loss of one H atom from adsorbed AlH3Br to the Al/Sc-terminated Al3Sc(111) surface, leaving AlH2Br* and H* by harmonic transition-state theory on RPBE//rev-vdW-DF2 (remark: the saddle has no imaginary mode on a rigid slab; the saddle is mainly another motion than the bond's breaking) => log10 of the forward rate constant in s⁻¹ at 200 °C 12.7, log10 of the forward rate constant in s⁻¹ at 300 °C 12.5, log10 of the forward rate constant in s⁻¹ at 400 °C 12.4, base-10 logarithm of the per-site reverse rate constant in s⁻¹ at 300 °C and unit coverages 9.1
clean Ru(0001) surface, inhibitor layer of butyl(dimethylamino)dimethylsilane (bound by SiMe2(nBu)(NMe2) → SiC8H20N* + ½ H2), slab cell with a surface area of 1.57 nm² by RPBE//r²SCAN+rVV10 (remark: r2SCAN+rVV10 missed its lab check on layers' densities and losses) => coverage at saturation, defined by site exhaustion or by further molecules gaining over 1.4 eV less than the first 1.9 molecules per nm²
alpha-quartz SiO2 (P3221), Al on Si's site next to As on Si's site, charge -1, spin 1/2, about C1 symmetry, nucleus: O with 1 Si at 1.61 Å and 1 As at 1.75 Å, 1.75 Å from the atom with the most spin by HSE06 (remark: this charge is never the stable one) => atomic p spin population ρ_p (PAW sphere) 0.032 electrons
4H-SiC (P63mc), B on Si's site, 4H polytype, charge 0, spin 1/2, on the hexagonal site of Si, about Cs symmetry, nucleus: C with 1 B at 1.66 Å and 3 Si at 1.90 to 1.92 Å, 3.14 Å from the atom with the most spin by HSE06 => ¹³C hyperfine A-tensor eigenvalue closest to zero 3.48 MHz, intermediate-magnitude principal value of the ¹³C hyperfine tensor 4.05 MHz, largest-magnitude principal value of the ¹³C hyperfine tensor 15.1 MHz, core spin-polarisation contribution to the ¹³C Fermi contact term -3.85 MHz
otherwise clean GaN(11-20), reaction H2(g) + Cl* → H* + HCl(g) (exchange with a surface group; the molecule's H atom bonds to the surface group's Cl atom, and the rest of the molecule stays on the surface) at a surface Ga atom, a neighbouring N bears H, 1.14 nm² cell by ωB97M-V//r²SCAN+rVV10 (remark: not checked against measurements; the saddle covers only part of the step) => activation barrier relative to the adsorbed state 1.31 eV, transition-state energy relative to the separated reactants 1.10 eV, reverse activation energy from an intermediate 0.87 eV, overall energy barrier including desorption (largest rise from any state to a later one) 1.37 eV
Ga-Zn-O in the amorphous phase (Ga:Zn at. ratio 1:2), O atom (bonded to 2 Ga and 1 Zn; 3.85 Å from the defect) at an O vacancy (charge 0; the missing O was bonded to 1 Ga and 2 Zn; nearest metals Zn at 1.4 Å, Ga at 1.5 Å, Zn at 2.2 Å, Ga at 3.2 Å and Ga at 3.5 Å) by r2SCAN (remark: such values missed their lab check; a learned potential made the glass) => ¹⁷O quadrupole coupling C_Q (eQV_zz/h) 5.54 MHz, asymmetry η_Q of the quadrupole coupling tensor 0.51
Pd2Tl (Pnma), r2SCAN-relaxed structure, b < a < c by LAK + Boltzmann transport with a constant mean free path (remark: not checked against measurements) => three-axis average of the transverse orbital MR at a field-mean free path product of 100 T nm 2.4 %, three-axis average of the transverse orbital MR at a field-mean free path product of 1000 T nm 52 %, longitudinal orbital magnetoresistance Δρ/ρ at Bℓ = 100 T nm, averaged over three axes 1.5 %, longitudinal orbital magnetoresistance Δρ/ρ at Bℓ = 1000 T nm, averaged over three axes 31 %
MoSi2 (I4/mmm), C11b phase, under uniaxial tensile stress along [100] by r2SCAN => effective elastic modulus of the slowest sound wave at tensile strain ε = 10% 114.4 GPa, effective elastic modulus of the slowest sound wave at tensile strain ε = 12.5% 95.0 GPa
ordered PtCd0.5Zn0.5 (P4/mmm) by PBEsol (remark: not checked against measurements) => ρ₀λ product along a (constant mean free path approximation) 12.7 ×10⁻¹⁶ Ω m², product of bulk resistivity and electron mean free path for current along c, with constant mean free path 9.41 ×10⁻¹⁶ Ω m², (ρ₀λ)_avg, average over transport directions, constant mean free path 11.4 ×10⁻¹⁶ Ω m²
gaseous pivalic acid (tBuCOOH), O atom (bonded to H and C), isolated gas-phase molecule by r²SCAN ΔSCF on r²SCAN+rVV10 geometries => oxygen 1s ionisation energy referred to the vacuum level and calibrated against one measured line 539.82 eV, ΔBE(O 1s) vs. gas-phase H2O (reference O bonded to 2 H) -0.08 eV, O 1s initial-state shift vs. O bound to 2 H in H2O(g) 1.21 eV, final-state contribution to the O 1s core-level shift relative to O bonded to 2 H in gas-phase H2O -1.29 eV
a-HfO2 (6.7 OH/nm²), reaction [C2H3O2]* + Hf(OtBu)4 → OtBu* + [C2H3O2]Hf(OtBu)3* (Hf(OtBu)4 = tetrakis(tert-butoxo)hafnium) at a full inhibitor layer of acetic acid (bound by AcOH + OH* → C2H3O2* + H2O; 6.7 per nm²), less one molecule per cell,, slab cell with a surface area of 1.19 nm² by HSE06-D3(BJ)//r²SCAN+rVV10 (remark: not checked against measurements; one patch of a glass that a learned potential made; other bonds change too) => reaction energy with the products still adsorbed, referenced to the separated reactants -0.64 eV
H interstitial in low-density amorphous InGaZnO4 (4.75 g/cm³), simulation cell of 168 atoms, sample ID 8 by r2SCAN (remark: a learned potential made the glass; the activation energy is too high, to judge by measurements) => minimax barrier for long-range diffusion starting at the lowest-energy site, charge state +1 1.76 eV
bare Cu(111) versus α-cristobalite SiO2(101) with 4.9 Si-H per nm², initial uptake of HfCl4 with no inhibitor, under 10 Pa of precursor by transition-state theory on r²SCAN+rVV10 (no better than guessing on published processes) (remark: this method missed its lab check on sticking probabilities; first steps on ideal surfaces, not a film's selectivity; the limits are for a further step that takes 1 s or no time; this approach missed its lab check on selectivity) => lower limit of log10 of the uptake rate on Cu(111) over that on H-terminated cristobalite (150 °C) 10.2, lower limit of log10 of the uptake rate on Cu(111) over that on H-terminated cristobalite (250 °C) 6.1, lower limit of log10 of the uptake rate on Cu(111) over that on H-terminated cristobalite (350 °C) 3.2, upper limit of log10 of the uptake rate on Cu(111) over that on H-terminated cristobalite (150 °C) 26.1, upper limit of log10 of the uptake rate on Cu(111) over that on H-terminated cristobalite (250 °C) 24.5, upper limit of log10 of the uptake rate on Cu(111) over that on H-terminated cristobalite (350 °C) 23.4
capacitor at V = 0 (film: wurtzite GaN (0001), both electrodes: CoSi2 (111) with Si termination), 8 cation planes thick, fluorite-type CoSi2 strained to fit the film, abrupt single-domain model, planes counted from the interface that the polarization points away from by r²SCAN+rVV10 (remark: not checked against measurements; an electrode reconstructed) => LDOS at E_F (cation plane 7) 0.0091 per eV per cation, LDOS at E_F (cation plane 8) 0.073 per eV per cation
gaseous Ru(allyl)(CO), name: (allyl)(carbonyl)ruthenium by ωB97M-V without VV10//ωB97X-D3(BJ) (remark: not checked against measurements) => mean static electronic polarizability ⟨α⟩ 13.2 Å³
an adlayer of CHC on Si/Ti-terminated C54-TiSi2(131) (axes a < b < c), 1.11 nm² cell by RPBE//rev-vdW-DF2 (remark: not checked against measurements; the surface itself rearranges) => ΔE_f per adsorbate at 6.3 nm^-2 vs. CH4(g) and H2(g), mean 3.72 eV, ΔE_f per adsorbate at 8.1 nm^-2 vs. CH4(g) and H2(g), mean 3.95 eV, ΔE_f per adsorbate at 9.0 nm^-2 vs. CH4(g) and H2(g), mean 4.10 eV
HfBr4 on clean W(110), intact molecule, surface coverage 0.88 nm^-2 by r²SCAN+rVV10 (remark: at best metastable, as a reacted form is lower in r2SCAN+rVV10) => d_min(Br_ads-W_surf) 2.75 angstrom, d_min(Hf_ads-W_surf) 2.53 angstrom, largest change in Br–Hf bond distance upon adsorption 0.262 angstrom
Al5W (P6_322), geometry optimized at the r²SCAN level by r²SCAN+SOC + Boltzmann transport with a constant relaxation time (remark: the same calculation in r2SCAN missed its lab check on Hall coefficients for a constant mean free path) => weak-field ordinary Hall coefficient at 295 K with the magnetic field along the a axis -4.11 ×10⁻¹⁰ m³/C, low-field ordinary Hall coefficient R_H at 295 K for B ∥ c -1.03 ×10⁻¹⁰ m³/C, direction-averaged ordinary low-field Hall coefficient R_H at 295 K (negative for electrons) -3.08 ×10⁻¹⁰ m³/C
dissociative ionization of gaseous GaH3(CO) into GaH2(CO) + H⁺ + 2 e⁻ by electron impact by ωB97M-V//ωB97X-D3(BJ) (remark: not checked against measurements) => thermochemical threshold E_th(0 K) 16.72 eV
an intermediate of the gas-phase addition WOF4 + BH3 → WH(BH2O)F4, singlet, with both the old and the new bonds by ωB97X-D3(BJ) => S − ΣS(free reactants) at 298 K, 1 bar -144.0 J/(mol K), r(W–B) for the extra bond linking the two reactants 2.44 angstrom, Mayer bond order of the additional W–B bond between the two reactants 0.29, net charge of the first reactant fragment from Hirshfeld population analysis 0.09 e
amorphous HfO2 capacitor with TiN(001) electrodes and 5.2 excess O atoms per nm², F on N's site (in the electrode's outer plane; nearest its centre are F at 0.0 Å, Ti at 2.2 Å and Ti at 2.2 Å) in a stack by PBEsol on r²SCAN geometries (remark: atoms' shifts narrowly missed their lab check; one small model of the interface; the stack has a lower, rebuilt form; includes a wider rearrangement of the stack; atoms move off their sites) => initial-state ΔBE(N 1s) due to the defect (single atom, 3rd highest ΔBE of 3 site types 2.9 Å from defect center) -0.38 eV, initial-state N 1s binding-energy shift caused by the defect (mean over 2 atoms 2.9 Å from the defect's centre, the 2nd highest in value of 3 sorts there) -0.30 eV, defect-induced initial-state N 1s binding-energy shift for one atom 2.9 Å from the defect center (highest value among 3 site types at that distance) 0.10 eV, initial-state ΔBE(N 1s) due to the defect (single atom, 3rd highest ΔBE of 3 site types 3.0 Å from defect center) -0.42 eV, defect-induced N 1s BE shift without final-state effects (one atom 3.0 Å from the defect center, 2nd highest signed value of the 3 site types there) 0.01 eV, initial-state N 1s binding-energy shift caused by the defect (mean over 2 atoms 3.0 Å from the defect's centre, the highest in value of 3 sorts there) 0.10 eV
the gas-phase dissociation MoMeCl5⁻ → MoMeCl4 + Cl⁻ by ωB97M-V//ωB97X-D3(BJ) (remark: not checked against measurements; far from the other functionals) => energy of dissociation at 0 K 1.99 eV
gas-phase dissociative electron attachment e⁻ + NiCl2(SMe2) → NiCl(SMe2)⁻ + Cl by PBE0-D3(BJ)//ωB97X-D3(BJ) (remark: not checked against measurements; the double hybrid and the other functionals disagree) => thermochemical threshold E_th(0 K) 2.71 eV
H interstitial at SiO2/polar GaN interfaces, a-SiO2 on N-face GaN(000-1), interface 2, 3.9 Å into the a-SiO2, 1 O neighbours for q = +1, 1 Ga for q = -1 by HSE06 (remark: one site in one model; shallow levels aren't counted) => charge state stable throughout the band gap of GaN 1 e